At the r2SCAN level, Ba3GeO5 (space group P4/ncc, tetragonal) (300 K) shows a lattice contribution to the thermal conductivity of 1.3 W/m-K, an isotopically pure lattice thermal conductivity of 1.3 W/m-K, a κ_lat (grain size 100 nm) of 1.2 W/m-K, a lattice thermal diffusivity (D_lat) of 0.66 mm²/s, a constant-volume heat capacity of 2.01 MJ/(m³ K) and a heat-capacity-weighted anharmonic phonon linewidth as a percentage of frequency of 4.8. At the r2SCAN level, Sr2Mg2P3 (space group C2/m) (at 300 K) shows a lattice thermal conductivity κ_L in the a direction of 2.7 W/m-K, a b-axis lattice thermal conductivity of 4.5 W/m-K and a c-axis lattice thermal conductivity of 2.9 W/m-K.